[DFT (PBEsol)] tetragonal CoRuZrSc(110) slab (P4mm), t_film = 6.7 Å: average DOS within approximately ±0.2 eV of the Fermi level = 1.032 states/eV per atom
[DFT (r2SCAN)] tetragonal GaIn2P2As(100) slab (I-4m2), t_film = 4.1 Å: CBM depth below vacuum = 3.76 eV